rev-vdW-DF2 predicts that subsurface interstitial P under the Ni-terminated δ-Ni2Si(100) surface (axes b < a < c, 1.9 P atoms/nm², most stable site up to 2.15 Å deep) (remark: this method missed its lab check on pure metals; a host atom moved far off its site) has a relative energy vs. surface P of 0.96 eV.